First-principles data

Crystal	Symmetry	Functional	Result
NdAgAs2	P4/nmm, No. 129	r2SCAN meta-GGA	average volume of neodymium atoms by Bader partitioning 19.5 Å^3; average volume of silver atoms by Bader partitioning 18.0 Å^3; average volume of arsenic atoms by Bader partitioning 24.7 Å^3
U2W2C3	C2/m	r2SCAN meta-GGA	average volume of uranium atoms by Bader partitioning 18.5 Å^3; average volume of tungsten atoms by Bader partitioning 15.2 Å^3; average volume of carbon atoms by Bader partitioning 11.0 Å^3
MgNi4Ag	F-43m	r2SCAN meta-GGA	average volume of magnesium atoms by Bader partitioning 5.4 Å^3; average volume of nickel atoms by Bader partitioning 13.3 Å^3; average volume of silver atoms by Bader partitioning 17.6 Å^3
PdPt2Au8	C2/m, No. 12	r2SCAN meta-GGA	average volume of palladium atoms by Bader partitioning 15.2 Å^3; average volume of platinum atoms by Bader partitioning 16.9 Å^3; average volume of gold atoms by Bader partitioning 17.0 Å^3
Au4GaAl	P2_1/c, No. 14	r2SCAN meta-GGA	average volume of gold atoms by Bader partitioning 21.3 Å^3; average volume of gallium atoms by Bader partitioning 13.0 Å^3; average volume of aluminum atoms by Bader partitioning 7.0 Å^3
Zr10CuSn7	P-31m, No. 162	r2SCAN meta-GGA	average volume of zirconium atoms by Bader partitioning 17.0 Å^3; average volume of copper atoms by Bader partitioning 18.5 Å^3; average volume of tin atoms by Bader partitioning 28.9 Å^3
NbRhAl	P6_3/mmc, No. 194	r2SCAN meta-GGA	average volume of niobium atoms by Bader partitioning 14.7 Å^3; average volume of rhodium atoms by Bader partitioning 22.9 Å^3; average volume of aluminum atoms by Bader partitioning 8.0 Å^3
ScZr2Rh3	P4/mmm, No. 123	r2SCAN meta-GGA	average volume of scandium atoms by Bader partitioning 10.4 Å^3; average volume of zirconium atoms by Bader partitioning 13.4 Å^3; average volume of rhodium atoms by Bader partitioning 22.3 Å^3